DFT results

rhombohedral BaZn (space group No. 166) by DFT (PBEsol) -> formation energy per atom -0.17 eV/atom
trigonal Zn2ZrN2 (space group No. 164), on the lattice of Mg2ZrN2 by hybrid DFT (HSE06) -> calculated band gap 0.00 eV
tetragonal Sr2CuO4 (space group No. 139), at 4 GPa by DFT (PBEsol) -> lowest zone-center optical phonon frequency (negative if imaginary) 129.2 cm^-1
tetragonal CO2 (space group No. 96) by HSE06@PBE -> calculated band gap 9.02 eV
tetragonal CsRbCaCl4 (space group No. 107), +2.4% biaxial strain in the (001) plane by DFT (PBEsol) (remark: without LO-TO splitting) -> highest optical phonon frequency at Γ 251 cm^-1
tetragonal Pt2CuAg5 (space group No. 139) by r2SCAN+D3(BJ)-ATM+SOC -> formation energy per atom 0.03 eV/atom
GaAl3BP5 (space group R3m), on the lattice of GaAl3BAs5 by DFT (r2SCAN) -> mean nearest-neighbour distance 2.324 Å, average distance from the P site to its first coordination shell 2.390 Å
tetragonal Zr6CB5 (space group No. 123) by DFT (PBEsol) (remark: without LO-TO splitting) -> highest optical phonon frequency at Γ 552 cm^-1
Ga6N5As (space group P31m) by DFT (r2SCAN) -> average volume per atom 12.9 Å3/atom
monoclinic MgHg2ZnSeTe3 (space group No. 8) by DFT (r2SCAN) -> mean interatomic distance between magnesium and its 4 nearest neighbouring atoms 2.718 Å, mean interatomic distance between mercury and its 4 nearest neighbouring atoms 2.806 Å
hexagonal Ga2S3 (space group No. 169), -2% biaxial strain in the (0001) plane by DFT (PBEsol) -> strain energy 4.178 meV atom⁻¹, average in-plane normal stress (+ tensile, − compressive) -1.693 GPa
tetragonal Na2SrSiO4 (space group No. 121) by GW (G0W0@r2SCAN) -> calculated band gap 6.44 eV